We ran r2SCAN on monoclinic (P21/c) HfO2 with Al on 6.25% and Ti on 3.12% of cation sites and compensating vacancies on 1.56% of O sites (fully relaxed, single Hf29Al2TiO63 SQS) (remark: not checked against measurements) and found that its shortest lattice parameter of the pseudocubic cell is 5.102 Å, its intermediate edge length of the pseudocubic cell is 5.129 Å and its pseudocubic long-axis length is 5.303 Å.

When the unimolecular decomposition of AlH2Br(g) to AlH2(g) and Br(g) is calculated with PBE0-D3(BJ)//ωB97X-D3(BJ) (remark: not checked against measurements), the bond dissociation energy at 0 K is 4.33 eV.

We ran transition-state theory on optB88-vdW//r²SCAN+rVV10 on the reaction RuO4 → RuO3* + O* at a full inhibitor layer of CF3COOH (bound by CF3COOH → C2O2F3* + ½ H2; 6.1 per nm²), less one molecule per cell, on pristine Cu(111) (lateral cell area 1.48 nm², under 10 Pa of gas) (remark: not checked against measurements; the inhibitors move aside, over an unknown barrier; with estimated vibrations) and found that its kB T² d ln k/dT for the reaction from the adsorbed state at 250 °C is 1.05 eV, its log10 of the rate constant from the adsorbed state in s⁻¹ at 250 °C is 3.1, its log10(k_rev/s⁻¹) at 250 °C is 9.0 and its log10 of the forward rate per site in s⁻¹ at 250 °C, ignoring the reverse reaction is 3.0.

We ran LAK on r²SCAN geometries on an In atom (neighbours O at 2.08, 2.12, 2.15, 2.17, 2.33 and 2.46 Å; nearest metal Zn at 2.97 Å; 5.21 Å from the defect) at an O vacancy (charge +1; the missing O was bonded to 4 Zn; nearest metals Zn at 1.8 Å, Zn at 1.9 Å, Zn at 2.0 Å, Zn at 2.5 Å and Zn at 3.2 Å) in amorphous indium-zinc oxide (1:5 In:Zn) (remark: a learned potential made the glass; this form is never the stable one in HSE06) and found that its spin-up minus spin-down s-electron count in the atomic PAW sphere is 0.001 electrons, its p contribution to the atom's net spin in its projector augmented-wave (PAW) sphere is 0.001 electrons and its d-orbital spin population in the atom's PAW sphere is 0.001 electrons.

When O-deficient, Sb-doped monoclinic Hf0.5Zr0.5O2 (P21/c), 6.25% of cation sites holding Sb and 1.56% of O sites empty for charge neutrality (fully relaxed, single Hf15Zr15Sb2O63 SQS) is calculated with r²SCAN+rVV10 (remark: not checked against measurements), the arithmetic mean of the Voigt and Reuss bulk moduli is 161 GPa and the arithmetic mean of the Voigt and Reuss shear moduli is 91 GPa.

We ran transition-state theory on r²SCAN+rVV10 on a Ti adatom on bare AlN(10-10) (remark: this method missed its lab check on barriers; the adatom is metastable, as it's lower once it enters or rearranges the surface; assumes that the spin changes freely along the path) and found that its single-path hopping rate in the second most favorable direction at 25 °C is 5e-24 s⁻¹, its single-path hopping rate in the second most favorable direction at 100 °C is 1.1e-16 s⁻¹, its single-path hopping rate in the second most favorable direction at 250 °C is 2.8e-08 s⁻¹ and its single-path hopping rate in the second most favorable direction at 400 °C is 0.0012 s⁻¹.

When an O atom (bonded to 2 Ga and 1 Zn; 3.52 Å from the defect) at an O vacancy (charge +2; the missing O was bonded to 1 In, 1 Ga and 1 Zn; nearest metals In at 2.2 Å, Ga at 2.5 Å, Zn at 2.7 Å, Zn at 3.0 Å and Ga at 3.8 Å) in amorphous In-Ga-Zn-O (In:Ga:Zn = 1:3:2) is calculated with r2SCAN (remark: not checked against measurements; a learned potential made the glass; includes a lasting rearrangement of the glass; without the cell's charged background, about 0.2 eV higher per unit of positive charge; with the core hole its sign may differ), the O 1s XPS binding energy shift (initial-state approximation) referenced to the mean of all O sites in the defect-free film is 0.22 eV and the initial-state oxygen 1s core-electron binding energy minus that of the same atom without the defect is -0.19 eV.

We ran rev-vdW-DF2 on a (131) slab of titanium disilicide (TiSi2) in Fddd (outer planes as cut: TiSi2/TiSi2/TiSi2/TiSi2 at depths of 0.0/0.6/2.3/2.9 Å, axes: 4.8 × 8.3 × 8.5 Å) (remark: not checked against measurements) and found that its surface energy per unit area is 2.0 J m⁻².

When an O atom (bonded to H and C; donating an H bond to O) of intact adsorbed HCOOH on hydroxylated monoclinic HfO2(-111), with 2.3 terminal OH and 2.3 bridging OH per nm² (coverage 0.76 per nm²) is calculated with HSE06 ΔSCF on r²SCAN+rVV10 geometries (remark: its lab check passed, but had no case like this; at best metastable, as a reacted form is lower), the binding energy Eb of the oxygen 1s level with respect to the vacuum level of the surface without adsorbates (calibrated to one measured line) is 539.04 eV and the oxygen 1s core-electron binding energy shift (ΔCEBE) from the same level in the substrate is 3.85 eV.

When Y-substituted polar orthorhombic Hf0.5Zr0.5O2 with Y on 18.8% of cation sites and 4.69% of the O sites vacant to compensate it (fully relaxed, single Hf13Zr13Y6O61 SQS) is calculated with r2SCAN (remark: not checked against measurements; the polar phase is strongly distorted; a more distorted form of the stress-free polar phase is lower), the tr(ε∞)/3 is 4.63.

We ran harmonic transition-state theory on r²SCAN+rVV10//rev-vdW-DF2 on the reaction Ni(tmeda)Cl* → NiCl* + tmeda* on Si-terminated NiSi2(111) (tmeda: tetramethylethylenediamine) (remark: the same calculation in rev-vdW-DF2 missed its lab check on barriers; the barrier may be far too high, as the path may not begin at the reactant's lowest pose) and found that its log10 of the forward rate constant in s⁻¹ at 200 °C is 5.1, its log10 of the forward rate constant in s⁻¹ at 300 °C is 6.4, its log10 of the forward rate constant in s⁻¹ at 400 °C is 7.3 and its log10 of the reverse reaction rate per site in s⁻¹ at unit coverages and 300 °C is 4.7.

When the reaction Cl* + SiMe3(NMe2) → NMe2* + SiMe3Cl (SiMe3(NMe2) = (dimethylamino)trimethylsilane) on β-Si3N4(0001) with 6.0 Cl and 6.0 NH per nm² (1.50 nm² cell, gas at 10 Pa) is calculated with transition-state theory on optB88-vdW//r²SCAN+rVV10 (remark: not checked against measurements), the log10 of the desorption rate constant of the gaseous product in s⁻¹ at 250 °C is 12.6.